Computed values

Within DFT-r2SCAN, a cadmium atom occupying a copper lattice site (CdCu) in ordered CuGa$_{0.5}$Al$_{0.5}$Te$_2$ (space group I$\bar{4}$2m) (1 in 8) is found to have a cell length a of 6.135 Å, a unit-cell parameter c of 12.01 Å, a ⟨d⟩ from the doped site to its 4 NNs of 2.796 Å and a lattice volume change on a per-atom basis of 3.160 %.
Within r2SCAN+D3(BJ), SnPtS$_3$Se (space group Cm) is found to have a calculated largest eigenvalue gap in the neighborhood of the Fermi level of 0.701 eV and a calculated energy gap between occupied and unoccupied states of 0.701 eV.
Ti$_3$Mo$_2$Ni (space group P4/mmm) was studied in DFT-PBEsol, where its K$_0$ equals 180 GPa.
Within TM, the neutral tellurium vacancy (VTe) in BeZn$_2$Se$_2$Te (space group P3m1) (24-atom cell, from the pure elements) (remark: doubtful: it includes the strain energy of another functional's geometry) is found to have a defect formation enthalpy ΔH$_f$ of 3.82 eV.
Within DFT-HSE06, the neutral tantalum vacancy (VTa) in TaPtS$_2$Se$_2$ (space group P3m1) (24-atom cell, from the pure elements) (remark: doubtful: it includes the strain energy of another functional's geometry) is found to have a defect formation enthalpy ΔH$_f$ of 3.66 eV.
The neutral lanthanum vacancy (VLa) (10-fold site) in La$_2$Sn$_5$ (space group P2/m) (28-atom cell, La-rich) was studied in MACE-MPA-0 (machine-learned potential), where its defect formation enthalpy ΔH$_f$ equals 3.10 eV.
Ca$_2$Ge$_3$O$_8$ (space group C2/m) was studied in OFR2, where its calculated smallest direct gap equals 3.637 eV.
Ba$_2$Pt$_6$AlP (11$\bar{2}$0) (space group R$\bar{3}$m) (6.5 Å film) was studied in DFT-PBEsol, where its specific surface energy equals 1.14 J m-2.